Computed values

- α-cristobalite SiO2(101) with 4.9 single silanols per nm², reaction O-Ta(NMe2)4* + N2H4 → O-Ta(NMe2)3(NHNH2)* + HNMe2 (co-reactant's ligand exchange; following O-H* + Ta(NMe2)5 → O-Ta(NMe2)4* + HNMe2; the grafted Ta is bonded to one O of the surface), 1.63 nm² cell: HSE06-D3(BJ)//r2SCAN+rVV10 with a ωB97M-V cluster correction (remark: r2SCAN+rVV10 missed its lab check on barriers; a barrierless path may exist; a higher saddle may lie on the way; the saddle covers only a later part of the step; the saddle covers only part of the step) reverse barrier height measured from the adsorbed product state 0.16 eV